{"formula": "α-palladium(II) chloride", "xc": "r2SCAN+rVV10", "elastic constant (C11) [GPa]": 23.0, "elastic constant (C12) [GPa]": 11.8, "elastic constant (C13) [GPa]": 11.0, "elastic constant (C22) [GPa]": 23.1, "elastic constant (C23) [GPa]": 17.7, "elastic constant (C33) [GPa]": 125}
{"formula": "BiIn6Zn", "sg": "C2/m", "xc": "r²SCAN", "absorption of a small sphere in water (400 to 700 nm) [μm²/μm³]": 5.1, "absorption of a small sphere in water (700 to 1350 nm) [μm²/μm³]": 1.5}
{"formula": "MnHg2KCl8", "sg": "P-1", "xc": "r2SCAN+U+rVV10", "distance to the next valence band of its spin [eV]": 0.03}
{"formula": "MgLa3N", "sg": "Cmmm", "xc": "r2SCAN+rVV10", "bulk modulus [GPa]": 51}